Simulation summary

Crystal  Method  Result
P-62m Yb3Si5(10-10) on P63mc CdSe(10-10)  r²SCAN+rVV10  shortest distance across 2.57 Å; interface dipole -0.498 eV
TaN(10-10) (P-62m) grown on Ag(111)  r²SCAN+rVV10  shortest distance across 2.39 Å